Simulation summary

formula & symmetry & system & theory & remark & result \\
\hline
CuIr$_4$Ti & F$\bar{4}$3m, no. 216 & - & PBEsol+SOC & - & density of states N(E) averaged over approximately E$_F$ ± 0.2 eV 1.075 states/eV per atom \\
W2Nb & Cmcm & - & r²SCAN & - & density of states N(E) averaged over approximately E$_F$ ± 0.2 eV 0.403 states/eV per atom \\
Sn$_3$Rh$_5$ & Cmmm, no. 65 & biaxial ε$_∥$ = -1.2%, (001) plane & r²SCAN & - & density of states N(E) averaged over approximately E$_F$ ± 0.2 eV 0.547 states/eV per atom; energy difference ΔE with respect to the unstrained lattice 4.391 meV atom⁻¹; mean in-plane stress σ$_∥$ (positive = tensile) -3.512 GPa \\
Ni$_5$Co$_3$Ti & Imm2, no. 44 & - & GGA-PBEsol & - & density of states N(E) averaged over approximately E$_F$ ± 0.2 eV 1.188 states/eV per atom; electron spin polarization in an energy window around E$_F$ -61.70 %; largest local magnetic moment (spin contribution) 1.413 μ_B \\
In$_2$Pd$_2$AgNi & P3m1, no. 156 & - & HSEsol & - & density of states N(E) averaged over approximately E$_F$ ± 0.2 eV 0.322 states/eV per atom \\
Pd$_8$TaZr & Cmmm, no. 65 & - & LDA & - & density of states N(E) averaged over approximately E$_F$ ± 0.2 eV 0.993 states/eV per atom \\
RbCu2Zn2As3 & P-4m2 & - & r²SCAN & - & density of states N(E) averaged over approximately E$_F$ ± 0.2 eV 0.424 states/eV per atom \\
AuSi$_4$ & Ccce, no. 68 & - & optB88-vdW & doubtful: the k-mesh, or the interpolation on it, may be too coarse & density of states N(E) averaged over approximately E$_F$ ± 0.2 eV 0.415 states/eV per atom \\
Sc2NAs & R-3m & - & HSE06 & - & density of states N(E) averaged over approximately E$_F$ ± 0.2 eV 0.161 states/eV per atom; ⟨v$_F$⟩ 6.969 10⁵ m/s \\
ReWSeS$_3$ & - & two-dimensional crystal, uniaxial Δa/a$_0$ = -1%, with a the shortest lattice vector & TASK & - & density of states N(E) averaged over approximately E$_F$ ± 0.2 eV 0.466 states/eV per atom \\
Mg$_3$Au$_4$Mn & I4/mmm, no. 139 & - & PBEsol+SOC & - & density of states N(E) averaged over approximately E$_F$ ± 0.2 eV 0.338 states/eV per atom; largest local magnetic moment (spin contribution) 3.806 μ_B; maximum absolute m$_{orb}$ over all atomic sites 0.034 μ_B \\
Li$_3$Ag$_5$ & P4/mmm, no. 123 & - & GGA-PBEsol & - & density of states N(E) averaged over approximately E$_F$ ± 0.2 eV 0.336 states/eV per atom \\
Fe$_2$CoMgB & P4/mmm, no. 123 & - & r²SCAN+SOC & - & density of states N(E) averaged over approximately E$_F$ ± 0.2 eV 0.937 states/eV per atom; largest local magnetic moment (spin contribution) 2.540 μ_B; maximum absolute m$_{orb}$ over all atomic sites 0.104 μ_B \\
TiPtMo & Cmmm, no. 65 & - & OFR2 & - & density of states N(E) averaged over approximately E$_F$ ± 0.2 eV 0.896 states/eV per atom \\
ZnCuPt$_2$ & Pmmm, no. 47 & - & r²SCAN & - & density of states N(E) averaged over approximately E$_F$ ± 0.2 eV 0.328 states/eV per atom; ⟨v$_F$⟩ 7.754 10⁵ m/s; arithmetic mean of the Voigt and Reuss shear moduli 62.62 GPa; Hill Young's modulus E$_H$ 170.2 GPa; energy difference ΔE with respect to the I4/mmm phase 7.68 meV atom⁻¹; Hill-averaged Poisson ratio 0.359 \\
ReWS$_4$ & - & two-dimensional crystal & WC & - & density of states N(E) averaged over approximately E$_F$ ± 0.2 eV 0.571 states/eV per atom \\